strontium ruthenium niobium oxide (Sr2RuNbO6) (I4/m) by DFT-r2SCAN -> volume 12.6 Å³/atom